Computed values

HISS gives ZrPd5Ga in P4/mmm (+1% uniaxial strain along [001]) an electronic DOS in a window of about ±0.2 eV centered on the Fermi energy of 0.138 states/eV per atom, a strain-induced change in total energy of 0.869 meV atom⁻¹ and a uniaxial normal stress (compression negative) of 1.565 GPa.
HSE predicts that Sc₃Hf₂ZrIr₆ in Cmmm has a volume of 17.1 Å^3/atom.
OFR2 gives CaCrRh₂ in P4/mmm a total magnetic moment per atom of 0.56 μB per atom.
SevenNet-l3i5 (machine-learned potential) predicts that Co₅PdPt₂ in R3m has an isotropic shear modulus μ (Hill approximation) of 55.91 GPa, a Young's modulus (Voigt–Reuss–Hill average) of 150.5 GPa, an elastic constant C11 of 345.4 GPa, an elastic constant C12 of 188.4 GPa, an elastic constant C13 of 89.11 GPa and an elastic constant C33 of 177.0 GPa.
GGA-PBEsol gives SrAgZn in P-62m (remark: without LO-TO splitting) a highest phonon wavenumber at q = 0 (without LO–TO splitting) of 147 cm^-1.
r²SCAN gives HfNb₂Cr₂N₅ in Imm2 (remark: doubtful: it includes the strain energy of another functional's geometry) an enthalpy of formation of -1.14 eV per atom.
PET-OMat-S (machine-learned potential) gives Au₃AgSn₃ in Cm (remark: without LO-TO splitting) a highest phonon wavenumber at q = 0 (without LO–TO splitting) of 150 cm^-1.
r2SCAN+rVV10 predicts that MoBr4 in C2/m (+1.6% uniaxial strain along [001]) has a maximum local spin moment of 0.830 μB.
r²SCAN predicts that Ti₄RhCo₃ in P4/mmm (with the lattice vectors of Sc₄RhCo₃) has an electronic DOS in a window of about ±0.2 eV centered on the Fermi energy of 0.752 states/eV per atom, a spin polarization near EF of 58.66 % and a maximum local spin moment of 1.645 μB.
HSE predicts that ordered Mg₀.₂₅Cd₀.₂₅Hg₀.₅S in P3m1 (with the lattice vectors of MgCdHg₂Se₄) has a calculated direct band gap of 0.854 eV.
HSE predicts that Nb₃S in Pm3̄n has a volume of 15.9 Å^3/atom.
r²SCAN predicts that Cs3InBr6 in Fm-3m has an enthalpy of formation of -1.74 eV per atom.